Computed values

| Crystal | Case | Functional | Remark | log10 of the ratio of the uptake rate on W(110) to that on SiO2 at 250 °C | log10 of the ratio of the uptake rate on W(110) to that on SiO2 at 350 °C |
|---|---|---|---|---|---|
| bare W(110) surface relative to amorphous SiO2 with 4.1 OH nm⁻² | initial uptake of (cyclopentadienyl)tris(dimethylamido)hafnium after the inhibitor acetylacetone (enol) (100 Pa; a layer with a one-molecule gap in each cell wherever it stays), precursor at 10 Pa | transition-state theory on optB88-vdW//r2SCAN+rVV10 (no better than guessing on published processes) | r2SCAN+rVV10 missed its lab check on sticking probabilities; first steps on ideal surfaces, not a film's selectivity; one patch of a glass that a learned potential made; the slab has a lower form; this approach missed its lab check on selectivity; uptake on W(110) may be too high | -3.5 | -4.7 |